First-principles data

When CuAgCdI4 (C2, #5) is calculated with GFN1-xTB (tight binding), the cell volume per atom is 35 Å3/atom.
When IrNi2CuAl4 (Pmm2, #25) is calculated with optB88-vdW (remark: doubtful: it includes the strain energy of another functional's geometry), the formation energy per atom is -0.6 eV atom⁻¹.
We ran HSE06+D3(BJ) on Hf2Pt2Se5Te3 (Pm, #6) (remark: doubtful: the average over energy may be far from the value at the Fermi level itself, and can even change the other way) and found that its density of states within about 0.4 eV of the Fermi energy is 0.101 states/eV per atom.
We ran BEEF-vdW on Pb6S2TeSe3 (C2, #5) (remark: doubtful: it includes the strain energy of another functional's geometry) and found that its mixing enthalpy with respect to C2/m Pb3SSe2 and C2/m Pb3STe2 is 5.891 meV per atom.
We ran r2SCAN on a (0 0 1)-oriented cesium borohydride surface (F-43m, #216) (slab thickness = 14.4 Å) and found that its CBM depth below vacuum is 0.7 eV.
We ran HSE06+D3(BJ) on Nb2SSe3 (P-6m2, #187) and found that its density of states within about 0.4 eV of the Fermi energy is 0.617 states/eV per atom.
When a neutral C vacancy (site 3 of 3) in SnSi5C3Ge3 (Pmm2) (48-atom cell) is calculated with PBEsol, the density of states within about 0.4 eV of the Fermi energy is 0.190 states/eV per atom.
When a (1 0 0)-oriented MgNi2Si2 surface (I4/mmm, #139) (slab thickness = 11.4 Å) is calculated with r2SCAN+rVV10, the surface energy γ is 1.7 J m-2.